{"formula": "hafnium zirconate", "sg": "Pc", "case": "Sr_{Hf}-Y_{Hf} pair, polar orthorhombic phase, Hf and Zr in alternate (001) planes, charge 0, spin 1/2, about C1 symmetry, nucleus: O with 2 Zr at 2.07 to 2.26 Å, 1 Hf at 2.15 Å and 1 O at 2.30 Å, 2.3 Å from the atom with the most spin", "xc": "HSE06", "remark": "a lower, rearranged state exists", "¹⁷O hyperfine coupling (Axx + Ayy + Azz)/3 [MHz]": -44.7, "¹⁷O anisotropic HFCC A_aniso (A∥ = A_iso + 2A_aniso) [MHz]": -42.0, "¹⁷O NQCC [MHz]": -3.71, "asymmetry parameter of the electric-field-gradient (EFG) tensor": 0.56, "∫(ρ↑ − ρ↓) dV over the atom's Voronoi cell [electrons]": 0.253, "s contribution to the site's PAW-sphere spin magnetisation [electrons]": 0.007}
{"formula": "monoclinic zirconium oxide", "sg": "P2_1/c", "case": "Al_{Zr}-Ge_{Zr} pair, charge 0, spin 1/2, about C1 symmetry, nucleus: O with 1 Al at 1.88 Å and 2 Zr at 2.02 to 2.15 Å, 2.61 Å from the atom with the most spin", "xc": "DD-PBE0 on HSE06 geometries", "remark": "a lower, rearranged state exists", "¹⁷O hyperfine coupling (Axx + Ayy + Azz)/3 [MHz]": -2.32, "¹⁷O anisotropic HFCC A_aniso (A∥ = A_iso + 2A_aniso) [MHz]": -3.60, "¹⁷O NQCC [MHz]": -0.94, "∫(ρ↑ − ρ↓) dV over the atom's Voronoi cell [electrons]": 0.018}